We ran r2SCAN+rVV10 on the reaction Si-N + H2 → Si-H + H-N of one molecule with one Si-N bond in a-SiCN:H with 21 at.% H (modeled as Si₄₆N₃₂C₂₆H₂₈) (at one 1.94 Å bond picked for a low transition state, with the attacked Si bonded to 2 N and 2 C, and the leaving N to 3 Si at angles of 103° and 144° to the bond, in the product) (remark: the glass is a bond-switching model) and found that its distance between the attacked Si and the leaving N is 3.06 Å, its Si(attacked)–H(attacking, from the molecule) distance is 1.45 Å, its attacking hydrogen–transferred hydrogen separation is 2.04 Å and its r(leaving N···transferred H) is 1.02 Å.

When the reaction Si-N + HCl → Si-Cl + H-N of one molecule with one Si-N bond in silicon-rich amorphous SiN:H containing 13 at.% hydrogen (modeled as Si₅₂N₅₆H₁₆) (at one 1.78 Å bond picked for a low transition state, with the attacked Si bonded to 3 N and 1 Si, and the leaving N to 3 Si at angles of 103° and 113° to the bond, in the product) is calculated with r2SCAN+rVV10 (remark: the glass is a bond-switching model; the attacked bond doesn't fully break), the distance between the attacked Si and the leaving N is 2.05 Å, the Si–Cl distance (attacked atom to the molecule's Cl) is 2.22 Å, the r(Cl_mol···H_transferred) is 2.33 Å and the r(leaving N···transferred H) is 1.04 Å.

We ran r2SCAN+rVV10 on the reaction Si-N + HCl → Si-Cl + H-N of one molecule with one Si-N bond in amorphous Hf2Si2O5N2 (at one 1.78 Å bond picked for a low product and as typical, with the attacked Si bonded to 3 O and 1 N, and the leaving N to 3 Si at angles of 116° and 120° to the bond, in the product) (remark: a learned potential made the glass; the molecule falls apart with no barrier) and found that its distance between the attacked Si and the leaving N is 3.51 Å, its Si–Cl distance (attacked atom to the molecule's Cl) is 2.00 Å, its r(Cl_mol···H_transferred) is 2.43 Å and its r(leaving N···transferred H) is 1.02 Å.

We ran r2SCAN+rVV10 on the reaction Si-N + HBr → Si-Br + H-N of one molecule with one Si-N bond in Si₄O₅N₂ with an amorphous structure (at one 1.75 Å bond picked for a low product, with the attacked Si bonded to 2 O and 2 N, and the leaving N to 3 Si at angles of 88° and 137° to the bond, in the product) (remark: a learned potential made the glass) and found that its distance between the attacked Si and the leaving N is 3.16 Å, its Si–Br distance (attacked atom to the molecule's Br) is 2.21 Å, its r(Br_mol···H_transferred) is 5.34 Å and its r(leaving N···transferred H) is 1.02 Å.